DFT results

Calculations on the (110) face of cubic TiRuFeGe (space group F-43m) (10.4 Å thin film) with LDA yield an E_vac − E_F of 4.66 eV.